First-principles data

Al-terminated C15 Al2Sc(100) with a flat, clean surface, 1×1 surface unit cell by LAK + Boltzmann transport (remark: the same calculation in r2SCAN missed its lab check on pure metals) → drift-momentum loss fraction 1 − p on electron scattering (specular = 0) 0.407, one surface's contribution to (ρ − ρ_0)d in a thick film, averaged over all current directions 9.71 μΩ cm nm, Δρ·d per surface (thick-film limit, current along the less resistive of two orthogonal surface axes) 8.63 μΩ cm nm, Δρ·d per surface (thick-film limit, current along the higher-resistivity of two orthogonal in-plane axes) 10.80 μΩ cm nm, non-specularity 1 − p of electron scattering, unrelaxed geometry (0 if specular) 0.411, resistivity increase due to surface scattering times film thickness, per surface, for thick films with specularity set to zero 23.87 μΩ cm nm
glassy Ga2O3, O atom (bonded to 3 Ga at 1.81 to 2.06 Å), quenched sample no. 1, free of defects by r2SCAN meta-GGA (remark: such values missed their lab check; a learned potential made the glass) → C_Q (e²qQ/h) of ¹⁷O 5.44 MHz, asymmetry parameter η of the electric field gradient tensor 0.40
amorphous InGaZnO4 of low density (4.75 g/cm³), O atom (of a hydroxyl; neighbours Ga at 1.94 Å (which has 4 O), Zn at 2.19 Å (4 O), Zn at 2.21 Å (4 O); H at 0.989 Å; 0.99 Å from the defect) at interstitial H (charge +1; as a hydroxyl; nearest metals Ga at 2.4 Å, Ga at 2.6 Å, Zn at 2.7 Å, Zn at 2.9 Å and In at 3.2 Å) by r²SCAN ΔSCF (remark: a learned potential made the glass; without the cell's charged background, about 0.2 eV higher per unit of positive charge) → O 1s core-level binding energy shift relative to the O average in the defect-free film 1.67 eV
the reaction CH3CH(CH3)N* + O* → CH3C(CH3)N* + OH* on Ni(111) by rev-vdW-DF2 → transition-state C–H bond length for the bond being broken 1.42 Å, d_TS(H-O), forming bond 1.23 Å, magnitude of the imaginary vibrational wavenumber at the saddle point, slab kept rigid 1586 cm⁻¹, q_ads(TS), net Bader charge -1.16 e, change in forward activation energy on including zero-point energy -0.18 eV
pristine Ru(0001), reaction HfCl4 → HfCl3* + Cl* at a full inhibitor layer of butylphosphonic acid (bound by BuPO3H2 → PC4H10O3* + ½ H2; 5.7 per nm²), 1.57 nm² periodic slab, gas held at 10 Pa by transition-state theory on rev-vdW-DF2//r²SCAN+rVV10 (remark: not checked against measurements; a higher saddle may lie on the way; an inhibitor lifts off the surface, over an unknown barrier; from a constrained structure, not a true saddle; includes a rearrangement of the surface; the inhibitors move aside, over an unknown barrier; the reference layer relaxed to a lower form; with estimated vibrations) → lg(r_net / s⁻¹) per site, competing pathways excluded, T = 150 °C -21.8, lg(r_net / s⁻¹) per site, competing pathways excluded, T = 250 °C -17.8, lg(r_net / s⁻¹) per site, competing pathways excluded, T = 350 °C -15.0
rock salt GaN with Dy on 16.7% of the cation sites, stress-free, one quasi-random Ga40Dy8N48 cell by HSE06 on r²SCAN+rVV10 geometries (remark: this method missed its lab check; 4f levels left out) → calculated energy band gap (counting any defect levels) 2.40 eV
Σ3 (552)/(112)[1-10] ATGB in fcc Al by RPBE (remark: the same calculation in r2SCAN missed its lab check; sensitive to the k-points) → specific grain boundary energy 0.177 J/m²
the aqueous equilibrium [Co(C2H7O7P2)(H2O)4]⁺ ⇌ [Co(C2H6O7P2)(H2O)4] + H⁺, ligand, in any protonation state: 1-hydroxyethane-1,1-diphosphonate by ωB97M-V/C-PCM//B3LYP-D4 with no outer waters and a literature proton hydration energy (remark: the same calculation in ωB97M-V/SMD missed its lab check) → negative base-10 logarithm of the acid dissociation constant at 25 °C -4.2
3L-MoSe2 in the AbA-BcB-AbA configuration, stacking order: bottom → top, anions: uppercase by DFT-LDA (remark: not checked against measurements) → calculated energy band gap 0.93 eV
single Rh adatom at an Co-substituted A-type step of Rh(111), with every second edge atom replaced by Co by transition-state theory on RPBE with PBEsol's prefactor (remark: the same calculation in r2SCAN+rVV10 missed its lab check on barriers; the added element's arrangement is assumed) → jump rate per path parallel to the step at its foot, 25 °C 1.3 s⁻¹, jump rate per path parallel to the step at its foot, 100 °C 450 s⁻¹, jump rate per path parallel to the step at its foot, 250 °C 370000 s⁻¹, jump rate per path parallel to the step at its foot, 400 °C 1.5e+07 s⁻¹
a 3-atom Mo cluster on hydroxylated α-Al2O3(0001), with 15.3 bridging OH per nm², lowest form found, unreacted with the surface by DFT (PBEsol) (remark: the same calculation in r2SCAN+rVV10 missed its lab check) → energy per atom relative to the bulk metal 3.93 eV, average binding energy per atom of the supported cluster, free-atom reference (positive = bound) 3.19 eV
amorphous In-Ga-Zn-O (In:Ga:Zn = 1:1:4), Zn atom (bonded to 4 O; 2.63 Å from the defect) at interstitial H (charge -1; as H on metal; nearest metals Zn at 1.7 Å, Zn at 1.8 Å, Zn at 2.4 Å, Zn at 2.6 Å and Zn at 2.6 Å) by HSE06 on r²SCAN geometries (remark: such values missed their lab check; a learned potential made the glass; usually not the lowest form at this charge) → QCC C_Q for Zn-67 -15.6 MHz
P21/c phase of HfO2, -1% biaxial strain relative to the polar phase's (111) plane, lowest-energy orientation for this phase by DFT-LDA (remark: not checked against measurements; the monoclinic phase is strongly distorted) → calculated energy band gap 4.49 eV
Si, carbon–arsenic defect pair (C_i–As_Si), charge 0, spin 1/2, about Cs symmetry, nucleus: Si with 1 C at 1.85 Å and 3 Si at 2.35 to 2.44 Å, 1.85 Å from the atom with the most spin by HSE06 hybrid DFT (remark: sensitive to the k-mesh; the isotropic part lacks core polarization) → Fermi-contact hyperfine coupling a for silicon-29 33.7 MHz, ²⁹Si dipolar hyperfine coupling T (A∥ = a_iso + 2T) -0.86 MHz
B-for-Si substitution with extra H near the interface of a-SiO2 capping a-InGaZnO4 (model 2), in the amorphous SiO2, 3.0 Å away from interface 1 by r2SCAN meta-GGA (remark: one site in one model; includes a wider rearrangement of the stack; not checked against measurements) → H dissociation energy to interstitial H 5.0 Å into a-SiO2, E_F at mid-gap of a-InGaZnO4 1.76 eV, E_B, positive when bound, relative to interstitial H 5.0 Å deep in amorphous SiO2, E_F = E_CBM of amorphous InGaZnO4 1.76 eV
the second transition state in the aqueous cleavage of the Si-O bond of Si(OSiH3)3-OSiH3 (a cluster model of SiO2) by HF with H3O⁺, 3 further explicit waters, etchant at 1 mol/L, its parts already together, associative path; at this point: H transfer by ωB97M-V/SMD//B3LYP-D4 → bond order (Wiberg) of the Si–O linkage to the departing fragment 0.47, q_IAO(central Si) 1.90 e, q_IAO(leaving O) -0.91 e